Simulation summary

Within r2SCAN+rVV10, the band of the bend of SiH bonded to three Si (4 modes per cell) at the reacting site after the step SiH2Cl2(g) → SiH2Cl* + Cl* (at two bonded surface atoms (bare Si and bare Si)) on otherwise H-covered Si(110) (1.3 nm² cell) (remark: not checked against measurements; this method's intensities are noisy on Si and Ge, and weak ones by twofold or more; the product may have lower forms) is found to have an out-of-plane IR intensity per cell of 2.5 km/mol.
The band of the Si-O stretch of OH bonded to Si (mixed with the motion of the slab's own bonds; one mode per cell) at the reacting site before the step O-SiH2I* + H2O → O-SiH2(OH)* + HI (earlier: SiH2I2 binds at O-H and loses I as HI) on α-cristobalite SiO₂(101) surface with 4.9 single silanol groups per nm² (A_cell = 1.6 nm²) was studied in r2SCAN+rVV10 (remark: not checked against measurements), where its out-of-plane IR intensity per cell equals 47 km/mol.